DFT results

We ran LAK on BaSrBi (space group I4/mmm) ((001) in-plane biaxial strain of -2%) and found that its calculated energy band gap is 0.00 eV.

We ran DFT (PBEsol) on VNiSi (space group F-43m) ((111) in-plane biaxial strain of +3%) and found that its cell volume per atom is 13.8 Å³/atom.